{"compound": "KV3Sb5", "space_group": "P6/mmm", "system": "neutral vanadium vacancy, 27-atom cell", "method": "mBEEF", "electronic density of states near the Fermi level (within about 0.4 eV) [states/eV per atom]": 0.525}
{"compound": "TiPt4", "system": "(001) film, about 14 Å thick (on the ordered crystal's own axes), with Ir for the outermost Pt", "method": "hybrid DFT (HSE06)", "electronic density of states near the Fermi level (within about 0.2 eV) [states/eV per atom]": 0.563}
{"compound": "Sr2MnS2F2", "space_group": "P-4m2", "system": "substitutional Cr impurity at the Mn site, 1 in 4", "method": "DFT (r2SCAN)", "calculated largest energy gap near the Fermi level [eV]": 1.376, "calculated highest occupied to lowest unoccupied eigenvalue gap [eV]": 0.489}
{"compound": "Hf4CN3", "space_group": "P4/mmm", "system": "neutral C vacancy, 32-atom cell, from the pure elements", "method": "DFT (r2SCAN)", "E_form [eV]": 2.10}
{"compound": "Be17Hf2", "space_group": "R-3m", "system": "substitutional Ta impurity at the Hf site, 1 in 4", "method": "MACE-MPA-0 (machine-learned potential)", "substitution energy [eV]": 0.37}
{"compound": "AgCl (110)", "space_group": "P4_2/mnm", "system": "22.5 Å film", "method": "hybrid DFT (HSE06)", "remark": "doubtful: the cells may differ in a second way, such as a distortion that only some of them made, so their differences needn't come from the stated change", "IP [eV]": 6.91, "measured": "AgCl (Fm-3m): ionisation energy = 6 eV (photoemission threshold)"}
{"compound": "BaAl2S4", "space_group": "P4/nbm", "method": "DFT (PBEsol)", "average volume per atom [Å³ per atom]": 24.7}
{"compound": "Ti3Ga2N (001)", "space_group": "P4_132", "system": "10.2 Å film", "method": "DFT (r2SCAN)", "average nearest-neighbor distance [Å]": 2.198, "geometric slab thickness excluding atomic radii [Å]": 9.501, "shortest interatomic contact [Å]": 1.868}
{"compound": "Ga4Si2TeSe", "space_group": "I-4", "method": "DFT (PBEsol)", "B_0 [GPa]": 60}
{"compound": "La6CuSe5", "space_group": "C2/m", "method": "r²SCAN+D4", "formation energy [eV per atom]": -1.90}
{"compound": "CaCo4As2 (001)", "space_group": "P4_2/mnm", "system": "9.0 Å film", "method": "HISS", "calculated band gap E_g [eV]": 0.00}
{"compound": "AuN2Te", "space_group": "P-1", "method": "DD-r²SCANH", "calculated band gap E_g [eV]": 1.71}
{"compound": "MnNb2S4Se2", "space_group": "P3m1", "method": "rVV10", "remark": "not the ground state", "electronic density of states near the Fermi level (within about 0.4 eV) [states/eV per atom]": 0.639, "spin polarization near E_F [%]": -11.41, "max. atomic spin moment m_s [μB]": 2.710}
{"compound": "Ca2PtAl3", "space_group": "R-3m", "system": "neutral Ca-on-Al antisite, 24-atom cell", "method": "DFT (PBEsol)", "electronic density of states near the Fermi level (within about 0.4 eV) [states/eV per atom]": 0.485}
{"compound": "CoAl3", "space_group": "Cmcm", "system": "neutral Al vacancy (13-fold site), 24-atom cell", "method": "DFT (r2SCAN)", "mean radial displacement of the defect's first coordination shell (positive outward) [Å]": -0.026, "greatest distance moved by any host atom [Å]": 0.188}
{"compound": "ScNiP", "space_group": "Pnma", "system": "(100) surface, 9.4 Å film", "method": "DFT (LDA)", "remark": "doubtful: it includes the strain energy of another functional's geometry", "specific surface energy [J/m^2]": 2.41}